| Crystal | System | Functional | Remark | Result |
|---|---|---|---|---|
| BCl_ads → B_ads + Cl_ads on the (111) surface of molybdenum | - | r2SCAN+rVV10//rev-vdW-DF2 | not checked against measurements | ΔE_rxn (species adsorbed separately) -0.93 eV |
| clean (100) surface of TiN | reaction [C4H9S]* + WCl5 → Cl* + [C4H9S]WCl4 at a full inhibitor layer of butanethiol (bound by BuSH → C4H9S* + ½ H2; 5.6 per nm²), A = 1.78 nm² per cell | rev-vdW-DF2//r2SCAN+rVV10 | not checked against measurements; in the adsorbed product the ligand only bridges to the surface; other bonds change too; the reference layer relaxed to a lower form | final-state energy with products adsorbed, relative to reactants at infinite separation 0.70 eV |
| amorphous Si3N4 with 4.3 NH2 and 4.3 NH per nm² | reaction N-H* + HfCl4 → N-HfCl3* + HCl at a full inhibitor layer of pivalic acid (bound by tBuCOOH + NH2* → C5H9O2* + NH3; 3.4 per nm²), less one molecule per cell,, 1.16 nm² cell | optB88-vdW//r2SCAN+rVV10 | not checked against measurements; its edge-sharing tetrahedra may be unusually reactive; one patch of a glass that a learned potential made; the slab has a lower form | reaction energy from the separated reactants to the separated products 0.42 eV |
| OH-terminated α-cristobalite SiO2(101), 4.9 single SiOH/nm² | reaction O-SiMe3* + Hf(NEtMe)4 → O-Hf(NEtMe)3* + SiMe3(NEtMe) (inhibitor's displacement; following O-H* + SiMe3(NMe2) → O-SiMe3* + HNMe2; the grafted Si is bonded to one O of the surface), A = 1.63 nm² per surface cell | HSE06-D3(BJ)//r2SCAN+rVV10 | not checked against measurements; other bonds change too | reaction energy from separated reactants to separated products -1.86 eV; reaction energy excluding product desorption (separated reactants to adsorbed products) -0.78 eV |
| AlF_ads → Al_ads + F_ads on the (0001) surface of ruthenium | - | r2SCAN+rVV10//rev-vdW-DF2 | this method puts whole depositions too far uphill | ΔE_rxn (species adsorbed separately) 1.62 eV |
| otherwise hydrogen-covered 4H-SiC(000-1) | reaction Cl* + H* → HCl(g) (recombinative desorption) at two neighbouring top atoms (C-Cl and C-H), A = 0.98 nm² per surface cell | HSE06-D3(BJ)//r2SCAN+rVV10 | not checked against measurements; its electronic state is in doubt | energy change of reaction up to the adsorbed products 3.48 eV; product desorption energy 0.21 eV |
| CH2NH* → CH2N* + H* on the Si-terminated tetragonal MoSi2(112) surface | - | r2SCAN+rVV10//rev-vdW-DF2 | not checked against measurements | ΔE_rxn (species adsorbed separately) -0.17 eV |
| clean W(110) | reaction Si2Cl6 → Si2Cl5* + Cl* at a full inhibitor layer of butanethiol (bound by BuSH → C4H9* + S* + ½ H2; 2.7 per nm²), A = 1.48 nm² per cell | r2SCAN+rVV10 | not checked against measurements | final-state energy with products adsorbed, relative to reactants at infinite separation -0.25 eV |